Calculated properties

According to r2SCAN on HSE06 geometries, the Si_{Ga}–Li_{Ga} center in hexagonal GaN (charge 0, spin 1/2, about Cs symmetry, nucleus: Ga with 4 N at 1.93 to 1.96 Å, 1.94 Å from the atom with the most spin, mean of 2 alike) (remark: the isotropic part lacks core polarization; in a test radical the isotropic part was over 25% off the all-electron value) has a ⁶⁹Ga isotropic hyperfine coupling of -93.3 MHz and a b(⁶⁹Ga) (axial hf term, A∥ = a + 2b) of 1.05 MHz.